Computed values

compound	symmetry	theory	result
Co4 Si6 Y1	I4̄2m, no. 121	r2SCAN	unscreened intraband plasma energy 2.64 eV; lowest bare plasma energy over all polarisations 1.56 eV; first (lowest) plasmon energy 19.63 eV; solar absorptivity of the opaque material 55 %; daylight transmittance of a 10 nm film 24 %; hyperbolic bandwidth 0.00 eV
Ag1 Br1 Hg1 S1	Pmma, no. 51	r2SCAN+rVV10	CBM effective mass 0.32 m₀
Eu1 Ge1 Zn1	P6₃/mmc, no. 194	r2SCAN	rigidity modulus 44.4 GPa; Young modulus 105 GPa; transverse contraction ratio 0.19; crystal density 7.06 g cm⁻³; B 52.9 GPa; universal elastic anisotropy index 0.56
hexagonal holmium(III) hydroxide	-	r2SCAN	hole eff. mass (ab plane) 2.3 m₀; hole eff. mass (c direction) 0.65 m₀
Ag1 Ga4 Ir1 Y2	Amm2, no. 38	r2SCAN	Vzz(Ag) 5.34 ×10²¹ V/m²; ηQ(Ag) 0.21
Ga1 Mg14 Sn1	Amm2, no. 38	r2SCAN	real part of the relative permittivity at 633 nm -32; imaginary part of the relative permittivity at 633 nm 14
Au1 Pd1 Ti6	Pm3̄, no. 200	r2SCAN	net magnetic moment μ 0.00 μB/atom
Ag1 F8 Sr2 Zn1	P1̄, no. 2	r2SCAN shifted to the HSE06 gap	index of refraction at 44° to the b-axis for a wavelength of 589 nm 1.48; RI at 589 nm (vibration direction 45° from a) 1.58; index of refraction at 46° to the b-axis for a wavelength of 589 nm 1.60